Computed values

Pt2Mo-type VNi2 (Immm), +2% uniaxial strain along [001]
functional: r2SCAN meta-GGA
lowest optical phonon at the zone centre (negative if imaginary): 193.9 cm⁻¹

Bi4Se4Br3Cl (Cm, #8)
functional: PET-MAD-S 1.6+D3(BJ) (machine-learned potential)
lowest optical phonon at the zone centre (negative if imaginary): 19.95 cm⁻¹